Within r2SCAN, wurtzite AlN co-doped with 4.17% C and 4.17% O on the anion sublattice (Al48C2N44O2 supercell, zero stress) (remark: the same calculation in r2SCAN+rVV10 missed its lab check) is found to have an electromechanical coupling coefficient k_t² of 7.1 %.

the wurtzite polymorph of Al0.67Sc0.33N with As substituting for 4.17 of every 100 anions (fully relaxed, single Al32Sc16N46As2 SQS) was studied in HSE06 (remark: the same calculation in r2SCAN+rVV10 missed its lab check), where its electromechanical coupling coefficient k_t² equals 13.1 %.

Within PBEsol, wurtzite AlN with Mg on 25% of the cation sites and Zr on 25% of the cation sites, with the dopants filling adjacent basal planes in turn (stress-free, Al24Mg12Zr12N48 cell) (remark: the same calculation in r2SCAN+rVV10 missed its lab check) is found to have an electromechanical coupling coefficient k_t² of 10.2 %.

wurtzite-structure Al0.75Sc0.25N with 6.25% cation-site occupancy by silicon and 2.08% charge-compensating metal-site vacancies ((0001) epitaxial film, +1% biaxial strain, alloy modeled by one Al32Sc12Si3N48 SQS) was studied in r2SCAN (remark: the same calculation in r2SCAN+rVV10 missed its lab check), where its electromechanical coupling coefficient k_t² equals 19.1 %.

Sc-doped wurtzite AlN with Sc on 33.3% of cation sites ((0001) epitaxial film, -2% biaxial strain, alloy modeled by one Al32Sc16N48 SQS) was studied in LDA (remark: the same calculation in r2SCAN+rVV10 missed its lab check), where its electromechanical coupling coefficient k_t² equals 13.5 %.

Within LDA, Ca-doped wurtzite Zn0.67Mg0.33O with Ca on 4.17% of cation sites (fully relaxed, single Zn30Mg16Ca2O48 SQS) (remark: not checked against measurements) is found to have an electromechanical coupling coefficient k_t² of 14.6 %.

wurtzite Al0.67Sc0.33N in which Ca replaces 6.25% of the cations and 2.08% of the N sites are left vacant for charge compensation (fully relaxed, single Al29Sc16Ca3N47 SQS) was studied in PBEsol (remark: the same calculation in r2SCAN+rVV10 missed its lab check), where its electromechanical coupling coefficient k_t² equals 22.6 %.

P6_3mc AlN ((0001) epitaxial film, in-plane biaxial strain 0%) was studied in r2SCAN+rVV10 (remark: this method missed its lab check), where its electromechanical coupling coefficient k_t² equals 6.8 %.